First-principles data

- (110)-oriented IrNiSi2 surface in Pmm2, 6.7 Å thin film: RPBE DOS within ~0.2 eV of E_F 0.400 states/eV per atom
- (010)-oriented In2GaN2As surface in Imm2, 5.6 Å thin film: DFT (r2SCAN) DOS within ~0.2 eV of E_F 0.192 states/eV per atom
- (11-20)-oriented ZrWC2 surface in P-6m2, 7.7 Å thin film: DFT-PBEsol DOS within ~0.2 eV of E_F 0.656 states/eV per atom
- IrCo2 in Immm, (100) surface, 3.9 Å film: DFT-PBEsol (remark: doubtful) DOS within ~0.2 eV of E_F 2.443 states/eV per atom
- (001)-oriented bcc iron surface in Im-3m, 8.5 Å thin film: DFT-PBE (remark: doubtful) DOS within ~0.2 eV of E_F 1.171 states/eV per atom
- (110)-oriented Heusler ScCu2In surface in Fm-3m, 6.7 Å thin film: DFT-PBEsol DOS within ~0.2 eV of E_F 0.632 states/eV per atom
- calcium disilicide, (11-20)-oriented film, ≈10-Å-thick layer: DFT-PBEsol DOS within ~0.2 eV of E_F 0.273 states/eV per atom
- CsCl-type nickel monoaluminide: DFT-PBE DOS within ~0.2 eV of E_F 0.416 states/eV per atom, ⟨v_F⟩ 7.301 10⁵ m/s
- HfTi2N3 in P-3m1: DFT-PBEsol DOS within ~0.2 eV of E_F 0.371 states/eV per atom
- ordered TiSe0.5S0.5 in Imm2: DFT-PBE (remark: doubtful) DOS within ~0.2 eV of E_F 0.210 states/eV per atom
- (100)-oriented SrPd2Ge2 surface in I4/mmm, 8.7 Å thin film: optB88-vdW DOS within ~0.2 eV of E_F 0.569 states/eV per atom
- (11-20)-oriented Si3C surface in R3m, 9.9 Å thin film: DFT (LDA) DOS within ~0.2 eV of E_F 0.301 states/eV per atom
- (11-20)-oriented Ni2AuIn2 surface in P3m1, 8.6 Å thin film: DFT (r2SCAN) DOS within ~0.2 eV of E_F 0.498 states/eV per atom
- (110)-oriented IrMoO5 surface in Amm2, 4.1 Å thin film: SCAN (remark: doubtful) DOS within ~0.2 eV of E_F 0.100 states/eV per atom
- (110)-oriented rhenium ditelluride surface in Pa-3, 9.2 Å thin film: optB86b-vdW DOS within ~0.2 eV of E_F 0.713 states/eV per atom
- CoCu in P-6m2, (11-20) surface, 4.9 Å film: DFT-PBEsol DOS within ~0.2 eV of E_F 1.163 states/eV per atom, spin polarization P close to the Fermi level -63.03 %, maximum site-projected spin moment 1.819 Bohr magnetons